Computed values

Ba3BeN2O (P4/mmm, no. 123) by AFQMC -> E_coh 4.460 eV/atom
Be4SeS3 (I4mm, no. 107) by AFQMC -> E_coh 4.243 eV/atom
RbK2P (Fm-3m, no. 225) by AFQMC -> E_coh 1.782 eV/atom
TePI (P3m1) by AFQMC -> E_coh 2.332 eV/atom
AlHBr (Immm, no. 71) by AFQMC -> E_coh 2.579 eV/atom
Ca2SeH2 (I4/mmm) by AFQMC -> E_coh 3.439 eV/atom
Be2SeS (Cmmm, no. 65) by AFQMC -> E_coh 4.264 eV/atom
SrBrI (C2/m, no. 12) by AFQMC -> E_coh 3.691 eV/atom